Computed values

r2SCAN+rVV10 predicts that the rhombohedral TlSmS2 (0001) surface in R-3m, #166 (remark: may be polar) has an E_surf of 0.91 J m-2.
r²SCAN predicts that hexagonal ScNb3O6 in P63/mcm, #193 has a net magnetization of 0.00 μB/atom.
a fit to the RPA's screening (on r2SCAN's bands) predicts that TlNdS2 in R-3m has a range-separation parameter of 1.22 Å⁻¹.
r²SCAN gives tetragonal Pd3Hg in I4/mmm, #139 a shear modulus of 41 GPa and a modulus of elasticity in tension of 113 GPa.